Simulation summary

| formula | space group | system | theory | lowest stable defect charge state [e] |
|---|---|---|---|---|
| ZrO$_2$ | Pca2$_1$ | Rh substituting for Zr | DD-RSH-CAM | -3 |